optB88-vdW run on HfNiSi4 (11-20) [#166], d_slab = 3.7 Å finished: vacuum work function = 4.22 eV
GGA-PBEsol run on TiPtSe3Te, sheet (remark: doubtful) finished: vacuum work function = 4.45 eV
GGA-PBEsol run on LuScPCl (11-20) [#160], d_slab = 3.8 Å finished: vacuum work function = 3.11 eV
GGA-PBE run on TaPbS2 (11-20) [#194], d_slab = 8.4 Å finished: vacuum work function = 3.96 eV